Formula & Case & Functional & Remark & Result \\
\hline
RhSi(100) on top of ZnP2(001) & - & r2SCAN+rVV10 with HSE06 band edges & this method failed a lab check: a barrier's change between two metals on one substrate & electron barrier 0.936 eV; hole barrier 1.19 eV \\
TaN(10-10) [P-6m2]/cubic ZrO2(110) interface, lattice match 2 & - & r2SCAN+rVV10 & this method failed a lab check: work of separation & work of separation 1.29 J/m² \\
Ba0.5Pb0.5Zr0.75Hf0.25O3/PbSnO3 interface on SrHfO3(001) & - & a dielectric-dependent hybrid + SOC & - & hole barrier from the first layer into the second -0.0787 eV; computed first layer's gap 4.24 eV; computed second layer's gap 3.03 eV \\
Ga0.5625Al0.4375As/GaP0.4375As0.5625 interface on AlP0.8125Sb0.1875(001) & - & HSE06 + SOC & - & electron barrier from the first layer into the second -0.000556 eV; hole barrier from the first layer into the second -0.0344 eV; computed first layer's gap 1.86 eV; computed second layer's gap 1.82 eV \\
I4/mmm VNi3(001) on P42/mmc PtS(101) & - & r2SCAN+rVV10 & this method failed a lab check: work of separation & work of separation 3.41 J/m² \\
Ru(0001)/Mo3Ge(111) interface & - & r2SCAN+rVV10 & - & work of separation 4.97 J/m²; shortest distance across 2.53 Å; contact potential 1.19 eV \\
HfGe on Si(110) & - & r2SCAN with HSE06 band edges & - & electron barrier 0.310 eV; hole barrier 0.809 eV \\
Fe3Al(110) on top of CoAl2O4(110) & - & r2SCAN+rVV10 with HSE06 band edges & this method failed a lab check: a barrier's change between two metals on one substrate & electron barrier 2.54 eV; hole barrier 2.55 eV \\
NbP(101) on top of Ag2SO4(011) & - & r2SCAN+rVV10 with HSE06 band edges & this method failed a lab check: a barrier's change between two metals on one substrate & electron barrier 0.458 eV; hole barrier 2.71 eV \\
BaAu2P4(001)/Ag2BaSnSe4(010) interface & - & r2SCAN+rVV10 & - & work of separation 0.529 J/m²; shortest distance across 2.46 Å; interface dipole -0.393 eV \\
Al & partner: sapphire(0001) & DFT-PBEsol & - & work of adhesion to sapphire(0001) by PBEsol 0.76 J/m² \\
SrPd2(100)/Cu(100) interface & - & r2SCAN+rVV10 & - & work of separation 2.56 J/m²; shortest distance across 2.48 Å; contact potential -0.758 eV \\
SnS(100) on CsH(100), lattice match 3 & - & r2SCAN+rVV10 with HSE06 band edges & - & valence offset (film less substrate) -0.0736 eV; conduction offset (film less substrate) -2.07 eV \\
ZnCl2(010)/cubic C(110) interface & - & r2SCAN+rVV10 & - & shortest distance across 1.81 Å \\
ZrSe3(001) on Cu2O(110) & - & r2SCAN+rVV10 with HSE06 band edges & - & valence offset (film less substrate) -0.0469 eV; conduction offset (film less substrate) -1.05 eV \\
PrCd(110)/CuScO2(11-20) interface & - & r2SCAN+rVV10 & this method failed a lab check: work of separation & work of separation 1.78 J/m² \\